compound, case, theory, WF [eV]
Ta, "film with its surfaces parallel to the (110) planes, t ≈ 14 Å, outermost Ta atoms replaced with W", DFT (PBEsol), 4.81